Calculated properties

formula	space group	case	method	remark	result
wurtzite AlN	P63mc	C on N's site next to a vacancy of Al, net spin 1 μB at charge -1 and 0 μB at charge -2	DD-r²SCAN	one charge is never the lowest (negative U); a lower electronic state was found; such values missed their lab check	emission FWHM at 0 K for electron capture in charge state -1 0.55 eV
ZrSiO4	I4_1/amd	N_{i} diffusion, path: the lowest for long-range travel, charge -3	PBEsol	a rival form or path lies close; not checked against measurements	lowest eigenvalue of the saddle-point elastic dipole tensor relative to the orientation-averaged ground state (positive for lattice expansion) -10.6 eV; intermediate principal component of the activation elastic dipole, saddle point minus orientation-averaged ground state (positive if it expands the crystal) -7.9 eV; largest principal value of the saddle-point elastic dipole tensor relative to the orientationally averaged ground-state dipole tensor (positive for lattice expansion) -0.3 eV
amorphous oxide of In and Ga in the atomic ratio 2:1	-	O atom (bonded to 3 In and 1 Ga; 2.45 Å from the defect) at an O vacancy holding one H (charge -1; as H on metal; the missing O was bonded to 2 In and 2 Ga; nearest metals In at 1.9 Å, Ga at 2.1 Å, In at 2.2 Å, Ga at 2.3 Å and Ga at 3.4 Å)	r2SCAN	such values missed their lab check; a learned potential made the glass; it may ionize in a larger cell; metals trap two of the electrons, and in HSE06 such forms are almost never as stable as charge +1; includes a lasting rearrangement of the glass	¹⁷O quadrupolar coupling constant C_Q 4.18 MHz; electric-field-gradient (EFG) asymmetry η 0.04
amorphous oxide of Ga and Zn in the atomic ratio 1:1	-	O atom (bonded to 2 Ga and 1 Zn; 3.57 Å from the defect) at interstitial H (charge -1; as a hydroxyl; nearest metals Zn at 2.2 Å, Zn at 2.3 Å, Ga at 2.4 Å, Ga at 2.5 Å and Zn at 2.6 Å)	LAK on r²SCAN geometries	such values missed their lab check; a learned potential made the glass; metals trap two of the electrons; includes a lasting rearrangement of the glass	¹⁷O quadrupolar coupling constant C_Q 5.23 MHz
α-cristobalite SiO2(101) with 4.9 single silanols per nm²	-	band of the antisymmetric Hf-Cl stretch of Cl bonded to Hf (one mode per cell) at the reacting site after the step Y-O-H* + HfCl4 → Y-O-HfCl3* + HCl (earlier: YCp3 binds at O-H and loses Cp as CpH, then H2O replaces the grafted group's Cp with OH, releasing CpH (twice)), 1.6 nm² cell	PBEsol	such values missed their lab check in r2SCAN+rVV10; another conformer than in r2SCAN+rVV10; one OH had gained or lost an atom beforehand, which the equation doesn't show; the product may have lower forms; less sure, as it couples to atoms that were held	vibrational frequency in the harmonic approximation 354 cm⁻¹
amorphous Ga2O3	-	O atom (bonded to 3 Ga; 2.62 Å from the defect) at an O vacancy holding two H (charge 0; as two H on metals; the missing O was bonded to 3 Ga; nearest metals Ga at 1.8 Å, Ga at 1.9 Å, Ga at 2.0 Å, Ga at 2.8 Å and Ga at 3.2 Å)	r2SCAN	such values missed their lab check; a learned potential made the glass	¹⁷O quadrupolar coupling constant C_Q 5.21 MHz; electric-field-gradient (EFG) asymmetry η 0.61
gaseous NbCl5(NMe3)	-	name: pentachloro(trimethylamine)niobium	binary-encounter-Bethe (BEB) theory on G0W0 levels//ωB97X-D3(BJ)	not checked against measurements	ionization rate constant K_iz for Maxwellian electrons at T_e = 2 eV 6.6e-16 m³/s; ionization rate constant K_iz for Maxwellian electrons at T_e = 3 eV 6.3e-15 m³/s; ionization rate constant K_iz for Maxwellian electrons at T_e = 5 eV 4.4e-14 m³/s; ionization rate constant K_iz for Maxwellian electrons at T_e = 10 eV 2.4e-13 m³/s
BN	F-43m	C on B's site next to O on N's site, charge -1, spin 1/2, about Cs symmetry	PBEsol on HSE06 geometries	-	net spin magnetization summed over all B sites 0.14 electrons; net spin magnetization summed over all C sites 0.59 electrons; net spin magnetization summed over all N sites 0.21 electrons; net spin magnetization summed over all O sites 0.06 electrons
TiSi	Pnma	unsupported nanowire of diameter 1.02 nm with its axis along [100], made, 36 atoms per repeat, as Ti18Si18, 300 K, current along the wire	r2SCAN	not checked against measurements; magnetic here, unlike the bulk, perhaps spuriously; functionals differ widely on its moments	ballistic-limit conductance (chemical potential shift Δμ = -0.2 eV) 2.37 G₀; ballistic-limit conductance (chemical potential shift Δμ = -0.1 eV) 2.14 G₀; ballistic-limit conductance (chemical potential shift Δμ = +0.1 eV) 1.53 G₀; ballistic-limit conductance (chemical potential shift Δμ = +0.2 eV) 1.70 G₀
O-covered Ir(111) (0.25 ML, fcc sites, 2×2)	-	surface Ir atom (bonded to 9 Ir, and to N of the adsorbate; 1.2 Å below the adsorbate-free surface's top heavy atom) beside reacted SiH2(NMe2)2 (split into C4H12N2Si (on Ir and O), H (on O) and H (on Ir)), coverage 0.98 per nm²	r²SCAN on r²SCAN+rVV10 geometries	other products may be lower	Bader atomic charge q(Ir) in the electronic ground state 0.12 e; Bader atomic charge q(Ir) in the core-hole final state, hole charge counted -0.04 e
phosphorus adatom on the (111) surface of copper	-	-	rev-vdW-DF2	this method missed its lab check	energy of formation from PH3(g) and H2(g) -0.48 eV
GaN	P6_3mc	ordered alloy with B substituting for 1 of 8 Ga atoms, wurtzite structure, neutral Ga7BN8 cell of symmetry P3m1, in tension along [0001], other stresses relaxed	r2SCAN	-	ε_trans along [2-1-10] at ε_axial = +1% -0.2 %; ε_trans along [2-1-10] at ε_axial = +2.5% -0.4 %; ε_trans along [2-1-10] at ε_axial = +5% -0.8 %; ε_trans along [2-1-10] at ε_axial = +6.2% -1.0 %; ε_trans along [2-1-10] at ε_axial = +7.5% -1.1 %; ε_trans along [2-1-10] at ε_axial = +8.1% -1.2 %
gas-phase ligand-exchange reaction Mo(CH3)3F3 + Al(CH3)3 → Mo(CH3)4F2 + Al(CH3)2F	-	-	r²SCAN-D4//ωB97X-D3(BJ)	not checked against measurements	relative enthalpy ΔH of the singlet TS in step 2 of 2 at 298 K (separated reactants as zero) -78.9 kJ mol⁻¹
CdTe (space group F-43m) doped with 9.0×10²⁰ cm⁻³ Cu occupying 6.25% of the Cd sublattice	-	periodic array of neutral dopants, at the undoped r2SCAN+rVV10 lattice, no spin-orbit coupling	r2SCAN	the same calculation in HSE06 missed its lab check	optical band gap widening 0.200 eV
InGaZnO4	P2/m	(Al_{Ga}–V_{Ga}) defect complex, with its cations ordered, net spin 1 μB at charge 0 and 0 μB at charge -1	HISS	one charge is never the lowest (negative U); such values missed their lab check	PL FWHM (0 K, hole capture, initial charge -1) 0.53 eV
zinc blende GaN with Mg on 8.33% of the cation sites and Ge on 8.33% of the cation sites	-	stress-free, one quasi-random Ga40Mg4Ge4N48 cell	HSE06 on r²SCAN+rVV10 geometries	not checked against measurements	energy relative to the wurtzite phase 3.9 meV per formula unit